DFT results

r2SCAN+rVV10 run on Sr2Ga2Ge2O in No. 194 finished: formation energy from the elements = -1.1 eV per atom
DFT-r2SCAN run on Nb9C6Sb2 in P-31m finished: volume per atom = 15 Å3/atom
r2SCAN, with a core hole run on In3AsSe6 in No. 2, element: In finished: mean E_B(In 3d5/2) with the core hole included = 444.17 eV, largest In 3d5/2 core-level shift between any two sites = 0.25 eV
DFT-r2SCAN run on TiSi5O12 in No. 3 finished: volume per atom = 13 Å3/atom
G0W0 from r2SCAN (with r2SCAN's spin-orbit coupling added) run on PbAs2O6 in No. 162 finished: calculated G0W0+SOC direct band gap = 4.94 eV, calculated offset of the smallest direct gap above the band gap in G0W0 with SOC = 0.43 eV
r2SCAN+rVV10 run on Sb3AsTe2 in No. 164 finished: K_0 = 37 GPa
DFT-r2SCAN run on Na2MgAl2SiO4(PO4)2 in No. 142 finished: volume per atom = 10 Å3/atom
r2SCAN+rVV10 run on CsAsS3 in No. 12 finished: r²SCAN fraction of the positive part of CTE(300 K) compensated by modes with γ_i < 0 = 1 %
r2SCAN+rVV10 run on ordered In0.5Ga0.5Te in No. 160 finished: density ρ = 4.19 g cm⁻³, E_compound − E_competing phases = 161 meV atom⁻¹, cohesive energy (E_coh) = 2.92 eV per atom
DFT-r2SCAN run on ScTi2Mo2Tc2 in R-3m, (11-23) surface finished: surface energy = 2.5 J/m^2
DFT-r2SCAN run on Be2Sn3Se3S3Cl4 in No. 10 finished: density ρ = 3.18 g cm⁻³, E_compound − E_competing phases = 26 meV atom⁻¹, cohesive energy (E_coh) = 3.49 eV per atom
DFT-r2SCAN run on Ta7WSi16 in P222 finished: K_0 = 179 GPa
DFT-r2SCAN run on NaRh3GeO8 in No. 166 finished: K_0 = 56 GPa
DFT-r2SCAN run on NaCu6Ta8O24 in No. 200 finished: density ρ = 8.51 g cm⁻³, E_compound − E_competing phases = 48 meV atom⁻¹, cohesive energy (E_coh) = 6.41 eV per atom
r2SCAN+rVV10 run on BaRh5Sb3 in No. 63 finished: density ρ = 9.28 g cm⁻³, E_compound − E_competing phases = -14 meV atom⁻¹, cohesive energy (E_coh) = 5.01 eV per atom, N(E_F) = 0.49 per eV per atom
r2SCAN+rVV10 run on LiGdHg6Cd4Te4Se8(2-10) slab in No. 1 finished: surface energy = 0.3 J/m^2